formula & symmetry & method & colour CIELAB (L*) & colour CIELAB (a*) & colour CIELAB (b*) & colour CIELAB (C*) \\
\hline
monoclinic CuY$_{4}$Se$_{2}$S & P2/m & r²SCAN & 64 & 4 & 13 & 13 \\
orthorhombic Cu$_{2}$OSe & Cmcm & r²SCAN & 77 & -4 & 8 & 8 \\
monoclinic intermetallic La$_{5}$Ir$_{2}$Zn$_{5}$ & C2/m & r²SCAN & 75 & 7 & 1 & 7 \\
tetragonal strontium copper germanide SrCu$_{2}$Ge$_{2}$ & I4/mmm & r²SCAN & 68 & -2 & -6 & 6 \\
tetragonal intermetallic Mg$_{3}$Ag$_{4}$ & I4/mmm & r²SCAN & 89 & 1 & -5 & 5 \\
monoclinic SnLa$_{4}$AsSe$_{2}$ & P2/m & r2SCAN+rVV10 & 62 & 0.00 & -3 & 3 \\
cubic intermetallic Ti$_{2}$ZnGa & Fm$\bar{3}$m & r²SCAN & 77 & 1 & 6 & 6 \\
YZnGa & Immm & r²SCAN & 72 & 8 & 3 & 9 \\
orthorhombic barium copper phosphide BaCuP$_{2}$ & Cmcm & r²SCAN & 68 & 6 & 6 & 8 \\
monoclinic barium platinum zinc arsenide Ba$_{2}$Pt$_{6}$ZnAs & C2/m & r²SCAN & 77 & 0.00 & 0.00 & 0.00 \\
monoclinic intermetallic Mg$_{2}$Pd$_{3}$Pt$_{4}$ & C2/m & r²SCAN & 84 & 0.00 & 3 & 3 \\
orthorhombic intermetallic TaNb$_{2}$MoCo$_{2}$ & Fmm2 & r²SCAN & 83 & 1 & 3 & 3 \\
tetragonal intermetallic ScMg$_{4}$Zn$_{5}$ & P4/mmm & r²SCAN & 88 & 1 & 3 & 3 \\
monoclinic intermetallic Hf$_{3}$Pd$_{2}$Al$_{4}$ & C2/m & r²SCAN & 76 & 0.00 & 5 & 5 \\
tetragonal intermetallic CaAu$_{2}$GaAl & I$\bar{4}$m2 & r²SCAN & 86 & -4 & 6 & 7 \\
orthorhombic intermetallic Sc$_{6}$Ni$_{5}$Ag & Cmmm & r²SCAN & 66 & 4 & -4 & 5 \\
La3SbPN & P21/m & r2SCAN+rVV10 & 65 & 0.00 & 0.00 & 0.00 \\
monoclinic intermetallic Mg$_{2}$Ag$_{2}$Zn$_{3}$ & C2/m & r²SCAN & 88 & 2 & 1 & 2 \\
orthorhombic intermetallic Y$_{2}$PtAuGa$_{4}$ & Amm2 & r²SCAN & 78 & 1 & 2 & 2 \\
NdRh4B4 & P42/nmc & r²SCAN & 77 & 2 & -2 & 3 \\
cubic intermetallic Nb$_{6}$SnBi & Pm$\bar{3}$ & r²SCAN & 80 & -1 & 1 & 1 \\
CaIn2SnBi2 & Pmc21 & r2SCAN+rVV10 & 86 & 0.00 & 0.00 & 1 \\
tetragonal yttrium iridium germanide YIrGe & P4/nmm & r²SCAN & 76 & -3 & 0.00 & 3 \\
Ni2FeGa & P4/mmm & r²SCAN & 80 & 1 & -3 & 3 \\
orthorhombic lanthanum platinum silicide La$_{2}$Pt$_{3}$Si$_{5}$ & Ibam & r²SCAN & 74 & 0.00 & 0.00 & 0.00 \\
cubic ordered Mg$_{0.5}$Zn$_{0.5}$Cu$_{2}$ & F$\bar{4}$3m & r²SCAN & 87 & 7 & 7 & 10 \\
tetragonal calcium palladium zinc silicide Ca$_{2}$PdZn$_{4}$Si$_{3}$ & P$\bar{4}$m2 & r²SCAN & 74 & 2 & -5 & 6 \\
hexagonal intermetallic Zr$_{2}$Rh$_{3}$Al & P6$_{3}$/mmc & r²SCAN & 82 & 3 & 3 & 4 \\
rhombohedral intermetallic LaNi$_{2}$Al & R$\bar{3}$m & r²SCAN & 80 & 1 & 3 & 4 \\
hexagonal intermetallic HoCuPb & P6$_{3}$/mmc & r²SCAN & 76 & 7 & 9 & 11 \\
monoclinic ordered V$_{2}$W$_{2.5}$Mo$_{0.5}$ & C2/m & r²SCAN & 80 & 1 & 2 & 2 \\
orthorhombic lanthanum silicide La$_{3}$Si$_{5}$ & Cmcm & r²SCAN & 74 & -1 & -1 & 1 \\